DFT results

r²SCAN gives AlAs (F-43m) (under a constant hydrostatic pressure of 4 GPa, in shear on (111) along [11-2], other stresses relaxed, stress and strain counted from the hydrostatic state) a strain normal to the plane (at 21% shear strain) of -0.4 %, a strain normal to the plane (at 24.5% shear strain) of -0.7 %, a strain normal to the plane (at 28% shear strain) of -1.0 %, a strain normal to the plane (at 31.5% shear strain) of -1.4 %, a strain normal to the plane (at 35% shear strain) of -1.8 % and a strain normal to the plane (at 38.5% shear strain) of -2.3 %.